crystal & case & method & remark & mean reaction energy (from zero up to this coverage) [eV] \\
\hline
rearranged form of fluorinated β-Ga2O3(010), with terminal F and bridging F, after replacing 4.4 O per nm² by 2 F each & reaction O(surface) + F2(g) → 2 F(surface) + 1/2 O2(g), 1.37 nm² cell & HSE06//r²SCAN+rVV10 & not checked against measurements; a rebuilt layer, which a real surface needn't reach & -3.98 \\